Computed values

At the rVV10 level, neutral antisite I on the Ru sublattice (I$_\text{Ru}$) in RuI$_{3}$ (No. 193) (24-atom supercell, I-rich conditions) (remark: doubtful: the reference from which the result counts may be unsound) shows a formation energy of -0.5 eV.
At the vdW-DF3-opt2 level, HgGa$_{2}$S$_{2}$Se$_{2}$ (No. 5) shows a formation energy of -0.5 eV per atom.
According to TASK, Ag substituting for Pb (Ag$_\text{Pb}$) in PbHfO$_{3}$ (No. 161) (1 out of 6) has a net spin moment of the cell of 1.013 μB and a largest spin moment on one atom of 0.201 μB.
According to DFT-PBEsol, Ba$_{3}$PbMg$_{2}$F$_{12}$ (No. 38) has a formation energy of -3.5 eV per atom.
According to r2SCAN+D3(BJ)-ATM, Br substituting for Se in KAg3ZrSe4 (P-43m) (1 in 16) (remark: doubtful) has a substitution energy of 1.1 eV.
At the DFT-HSE06 level, ordered Mg$_{0.25}$Zn$_{0.75}$S(010) (No. 8) (9.6 Å slab) shows an ionization energy of 6.9 eV.
According to DFT-PBEsol, Ti3V2N4 (C2/m) (remark: without LO-TO splitting) has a highest zone-center phonon of 699 cm⁻¹.
At the DFT-HSE06 level, CaMgAu$_{2}$(110) (No. 123) (9.7 Å slab) shows a calculated band gap of 0.0 eV.
At the DFT-PBEsol level, Sr$_{2}$Ag$_{2}$In (No. 15) shows a bulk modulus of 41 GPa.
At the DFT-r2SCAN level, BaZn$_{2}$Al (No. 160) shows a density of states within about 0.2 eV of the Fermi level of 0.698 states/eV per atom and a mean Fermi velocity of 4.007 10⁵ m/s.
At the DFT-PBEsol level, neutral antisite Cu on the Ge sublattice (Cu$_\text{Ge}$) in Rh$_{2}$CuGe (No. 225) (supercell size: 32 atoms) shows a density of states within about 0.4 eV of the Fermi level of 0.676 states/eV per atom.
According to DFT-r2SCAN, the (100) surface of TaRuRhGe (I-4m2) (4.0 Å film) has a work function of 4.4 eV.
At the DFT-HSE06 level, KRh$_{2}$As$_{2}$(100) (No. 139) (7.9 Å slab) shows a work function of 4.2 eV.
According to r2SCAN+D3(BJ), a 2D form of TeSe$_{2}$ (No. 166) (3-layer) has an electron affinity of 5.2 eV.
At the DFT-PBEsol level, the (001) surface of TiRuO3 (P21/m) (13.4 Å film) shows an ionization energy of 5.2 eV.
According to DFT-PBEsol, monoclinic LaTaO$_{4}$(001) (No. 14) (3.8 Å slab) has an ionization energy of 6.0 eV.
At the PET-OMAD-S (machine-learned potential) level, Ga substituting for Zn (Ga$_\text{Zn}$) in Mg$_{4}$NiZn (No. 69) (1 out of 4) shows a substitution energy of -0.3 eV.
According to DFT-HSE06, BiSb$_{7}$O$_{14}$ (No. 1) has a calculated band gap of 3.6 eV.
At the DFT-r2SCAN level, Pt substituting for Rh in KRhTe2 (R3m) (1 in 7) shows a substitution energy of 0.7 eV.
At the MACE-MPA-0 (machine-learned potential) level, LaAuCu$_{2}$ (No. 160) shows a shear modulus (Hill average) of 24.36 GPa, a Young's modulus (Hill average) of 66.27 GPa, an elastic constant C11 of 122.1 GPa, an elastic constant C12 of 61.59 GPa, an elastic constant C13 of 59.22 GPa and an elastic constant C33 of 108.0 GPa.
According to DFT-r2SCAN, SrRuOsO$_{6}$(11$\bar{2}$0) (No. 149) (5.3 Å slab) (remark: doubtful: it includes the strain energy of another functional's geometry) has a surface energy of 0.8 J/m².
At the DFT-HSE06 level, ordered Ba$_{0.5}$Sr$_{1.5}$Zn(110) (No. 12) (4.3 Å slab) shows a calculated band gap of 0.0 eV.
According to DFT-HSE06, MgCdTaPd9 (I4/mmm) (remark: doubtful: it includes the strain energy of another functional's geometry) has an energy of mixing from Mg2TaPd9 and Cd2TaPd9 in the P4/mmm structure of 1.401 meV/atom.
According to DFT-PBEsol, a neutral O vacancy (V$_\text{O}$) (3-fold site) in KHfO$_{3}$ (No. 12) (supercell size: 40 atoms) has a calculated gap between filled and empty levels of 1.578 eV.
At the DFT-PBEsol level, the (11-20) surface of CoCu2Al3 (P3m1) (5.4 Å film) shows a work function of 4.4 eV.
According to DFT-r2SCAN, Zr$_{2}$Pd$_{2}$Cu$_{2}$GaIn (No. 115) has a volume of 16 Å³ per atom.
According to MS0, the (110) surface plane of cubic MnK2H6 (Fm-3m) (8.6 Å film) has a magnetic moment of 0.3 μB per atom.
According to BEEF-vdW, Ba$_{2}$Sr$_{3}$Pd(100) (No. 71) (8.8 Å slab) (remark: doubtful: it includes the strain energy of another functional's geometry) has a surface energy of 0.4 J/m².
At the HISS level, the (001) surface of BaMgS2 (Pnma) (13.8 Å film) (remark: doubtful: the cell's symmetry or starting geometry may have kept it from a lower structure) shows a calculated smallest direct gap of 3.618 eV.
According to DFT-PBEsol, Sc$_{2}$SbSe (No. 166) has an elastic Debye temperature of 342.3 K.
According to r2SCAN+SOC, the (100) surface plane of tetragonal RuRb2Cl4Br2 (I4/mmm) (3.6 Å film) has an electron affinity of 5.5 eV.
According to AM05, Ba$_{6}$PtAu$_{2}$Zn (No. 146) has a density of states within about 0.4 eV of the Fermi level of 0.796 states/eV per atom.